Neutral interstitial Mg in Zr3Mg in Pmmn, No. 59 (32-atom cell) was studied in SCAN, where its density of states within about 0.4 eV of the Fermi level equals 0.981 states/eV per atom. Within DFT (PBEsol), TiVN in Cmmm is found to have a density of states within about 0.4 eV of the Fermi level of 0.716 states/eV per atom and an energy of mixing from Ti2N and V2N in the P42/mnm structure of -3.755 meV/atom. Within HISS, Bi substituting for Al in fluorite-type PtAl2 in Fm-3m (1 in 16) is found to have a density of states within about 0.4 eV of the Fermi level of 0.327 states/eV per atom. Within TM, PtCo4Ti in F-43m, No. 216 (remark: doubtful) is found to have a density of states within about 0.4 eV of the Fermi level of 1.215 states/eV per atom, a spin polarisation near the Fermi level of -62.65 % and a largest spin moment on one atom of 1.604 μB.